## gaseous GaF3(thf), name: trifluoro(tetrahydrofuran)gallium
G0W0@ωB97X-D3(BJ)//ωB97X-D3(BJ) results
remark: not checked against measurements
binding energy of occupied level 2 (counted from the highest, with levels of like energy grouped): 13.4 eV
binding energy of occupied level 3 (counted from the highest, with levels of like energy grouped): 13.6 eV
binding energy of occupied level 4 (counted from the highest, with levels of like energy grouped): 13.7 eV
binding energy of occupied level 5 (counted from the highest, with levels of like energy grouped): 13.8 eV
binding energy of occupied level 6 (counted from the highest, with levels of like energy grouped): 14.0 eV
binding energy of occupied level 7 (counted from the highest, with levels of like energy grouped): 14.9 eV

## gaseous GaOI, name: iodooxogallium
G0W0@ωB97X-D3(BJ)//ωB97X-D3(BJ) results
remark: not checked against measurements
binding energy of occupied level 2 (counted from the highest, with levels of like energy grouped): 11.5 eV
binding energy of occupied level 3 (counted from the highest, with levels of like energy grouped): 11.5 eV
binding energy of occupied level 4 (counted from the highest, with levels of like energy grouped): 14.4 eV
binding energy of occupied level 5 (counted from the highest, with levels of like energy grouped): 22.5 eV
binding energy of occupied level 6 (counted from the highest, with levels of like energy grouped): 25.5 eV
binding energy of occupied level 7 (counted from the highest, with levels of like energy grouped): 27.8 eV

## gaseous ZnMeBr, name: bromo(methyl)zinc
G0W0@ωB97X-D3(BJ)//ωB97X-D3(BJ) results
remark: not checked against measurements
binding energy of occupied level 2 (counted from the highest, with levels of like energy grouped): 10.8 eV
binding energy of occupied level 3 (counted from the highest, with levels of like energy grouped): 12.5 eV
binding energy of occupied level 4 (counted from the highest, with levels of like energy grouped): 14.2 eV
binding energy of occupied level 5 (counted from the highest, with levels of like energy grouped): 17.6 eV
binding energy of occupied level 6 (counted from the highest, with levels of like energy grouped): 17.8 eV
binding energy of occupied level 7 (counted from the highest, with levels of like energy grouped): 22.4 eV